When CoMn₇B₄ (Amm2, no. 38) (on the lattice of CoNi7B4) is calculated with PBEsol (remark: doubtful), the N(E) within ~0.4 eV of E_F is 1.020 states/eV per atom, the spin polarisation of the electronic states near the Fermi level is 15.69 % and the largest local spin magnetic moment μ_spin is 1.080 μ_B.

When ZrCo₂Ge₃ (I4/mmm, no. 139) (-3% biaxial strain in the (001) plane) is calculated with PBEsol, the N(E) within ~0.4 eV of E_F is 0.690 states/eV per atom, the energy relative to the unstrained structure is 20.83 meV/atom and the average in-plane stress (σ_xx + σ_yy)/2 (tensile > 0) is -7.457 GPa.

When Fe2AlGe (Fmm2) (spins ferromagnetic) is calculated with PBEsol, the N(E) within ~0.4 eV of E_F is 0.898 states/eV per atom and the largest local spin magnetic moment μ_spin is 0.083 μ_B.

We ran HSE03+SOC on Zr4Ta2SiC4 (C2/m) (at 4 GPa) and found that its N(E) within ~0.4 eV of E_F is 0.285 states/eV per atom.